Computed values

Calculations on FeK2CsCl5 (space group #140) with r2SCAN+U+rVV10 shifted to the HSE06 gap yield a refractive index at long wavelengths of 1.66, an electronic permittivity of 2.75, a refractive index at 589 nm of 1.68, a birefringence at long wavelengths of 0.011, a birefringence at 589 nm of 0.012 and a Abbe number of 41.

With r2SCAN shifted to the HSE06 gap, we obtain for Sr2NaIO6 (space group #14) a refractive index at long wavelengths of 1.78, an electronic permittivity of 3.18, a refractive index at 589 nm of 1.80, a birefringence at long wavelengths of 0.009, a birefringence at 589 nm of 0.010 and a Abbe number of 50.

With r2SCAN+rVV10 shifted to the HSE06 gap, we obtain for NaFrTe (space group #129) a refractive index at long wavelengths of 2.11, an electronic permittivity of 4.45, a refractive index at 589 nm of 2.27, a birefringence at long wavelengths of 0.009, a birefringence at 589 nm of 0.004 and an onset of direct absorption at 1 per μm of 2.63 eV.

Calculations on RbCr3Se3 (space group P63/m) with r2SCAN shifted to the HSE06 gap yield a refractive index at long wavelengths of 2.69, an electronic permittivity of 7.22, a refractive index at 589 nm of 2.46, a birefringence at long wavelengths of 0.419, a birefringence at 589 nm of 0.485 and an onset of direct absorption at 1 per μm of 1.67 eV.